Simulation summary

| crystal | system | method | remark | result |
|---|---|---|---|---|
| isolated neutral P–Sr atom pair | lowest electronic state found, classical scattering by the repulsive part of the potential, P striking Sr at rest, by laboratory energy | scalar-relativistic r2SCAN | not checked against measurements | S_n(E = 135 eV) 210 eV Å²; S_n(E = 406 eV) 367 eV Å²; S_n(E = 1354 eV) 577 eV Å²; S_n(E = 4061 eV) 816 eV Å² |
| isolated neutral Rb–In atom pair | lowest electronic state found, classical scattering by the repulsive part of the potential, In striking Rb at rest, by laboratory energy | scalar-relativistic r2SCAN | not checked against measurements | S_n(E = 234 eV) 595 eV Å²; S_n(E = 703 eV) 1100 eV Å²; S_n(E = 2343 eV) 2050 eV Å²; S_n(E = 7030 eV) 3220 eV Å² |